Calculated properties

With DFT (PBEsol), we obtain for a sulfur dopant on a selenium site (S_Se) in a sheet of Mg₂SeI₂ (1/7 substitution) an electron affinity χ of 3.5 eV.
With r2SCAN meta-GGA, we obtain for a (11-20) slab of Na₃LuCl₆ (R-3) (14.0 Å thick film) an electron affinity χ of 2.1 eV.
Calculations on a (100) slab of CsTiSeS₂ (P-1) (5.4 Å thick film) with DFT (PBEsol) yield an electron affinity χ of 3.7 eV.
With r2SCAN+SOC, we obtain for the (10-10) surface of NaLi2LaP2 (P-3m1) (11.1 Å film) an electron affinity χ of 3.1 eV.